First-principles data

[HSE06] melt-quenched amorphous Hf–O (33.3 at.% Hf and 66.7 at.% O), europium-on-hafnium substitution (Eu_Hf) (remark: this method missed its lab check; a learned potential made the glass): standard deviation of the vertical 0 → -1 trap level above the valence band edge, taken over sites = 0.26 eV, standard deviation of the vertical -1 → -2 trap level above the valence band edge, taken over sites = 0.26 eV, standard deviation of the vertical -2 → -1 trap level above the valence band edge, taken over sites = 0.27 eV
[HSE06] melt-quenched amorphous Zr–O (33.3 at.% Zr and 66.7 at.% O), antimony-on-zirconium substitution (Sb_Zr) (remark: this method missed its lab check; a learned potential made the glass): standard deviation of the vertical 0 → +1 trap level above the valence band edge, taken over sites = 0.56 eV, standard deviation of the vertical 0 → -1 trap level above the valence band edge, taken over sites = 0.42 eV, standard deviation of the vertical -1 → 0 trap level above the valence band edge, taken over sites = 0.39 eV
[HSE06] amorphous Ta2O5, Pt on Ta's site (remark: this method missed its lab check; a learned potential made the glass): standard deviation of the vertical 0 → -1 trap level above the valence band edge, taken over sites = 0.37 eV, standard deviation of the vertical -1 → 0 trap level above the valence band edge, taken over sites = 0.11 eV, standard deviation of the vertical -2 → -1 trap level above the valence band edge, taken over sites = 0.35 eV, standard deviation of the vertical -2 → -3 trap level above the valence band edge, taken over sites = 0.52 eV, standard deviation of the vertical -3 → -2 trap level above the valence band edge, taken over sites = 0.41 eV, standard deviation of the vertical -4 → -3 trap level above the valence band edge, taken over sites = 0.27 eV
[HSE06] melt-quenched amorphous Y–O (40 at.% Y and 60 at.% O), hydrogen in an interstitial position (H_i) (remark: this method missed its lab check; a learned potential made the glass): standard deviation of the vertical 0 → +1 trap level above the valence band edge, taken over sites = 0.35 eV, standard deviation of the vertical -1 → 0 trap level above the valence band edge, taken over sites = 0.08 eV